Ga<sub>2</sub>AlBSb<sub>4</sub> (P-42m) | HSE06 hybrid DFT (remark: doubtful: it includes the strain energy of another functional's geometry) | formation energy from the elements: -0.01 eV per atom
ordered Mg<sub>0.5</sub>Cd<sub>0.25</sub>Zn<sub>0.25</sub>O (Cm), (001) in-plane biaxial strain of +1%, no out-of-plane cell relaxation | DFT (PBEsol) (remark: without LO-TO splitting) | highest-frequency Γ mode without LO–TO splitting: 540 cm^-1
ordered Ge<sub>2.5</sub>Si<sub>1.5</sub>C (R3m) | PET-MAD-S 1.6 (machine-learned potential) (remark: without LO-TO splitting) | highest-frequency Γ mode without LO–TO splitting: 661 cm^-1
Sn<sub>7</sub>Ge<sub>3</sub>Si<sub>2</sub> (P3m1) | DFT-LDA | formation energy from the elements: 0.09 eV per atom